Calculated properties

r²SCAN+rVV10 run on Na6AsPS8 in Pm, +2% uniaxial strain along [001] (remark: doubtful) finished: conduction-band effective mass = 1.94 m_e
r²SCAN+D3(BJ) run on monoclinic C5H5Cl3Ti in #11, at a pressure of 1.5 GPa (remark: doubtful) finished: conduction-band effective mass = 4.05 m_e
r²SCAN+D3(BJ) run on trigonal Hf3Br2Cl4 in #156 finished: conduction-band effective mass = 0.61 m_e
HSE06 run on monoclinic HgAu2SiSTe3 in #8 finished: conduction-band effective mass = 0.15 m_e